Simulation summary

tetragonal ordered Ga$_{0.2}$Al$_{0.8}$P (space group I$\bar{4}$m2), on the lattice of GaAl4As5 by GGA-PBEsol => calculated band gap 1.64 eV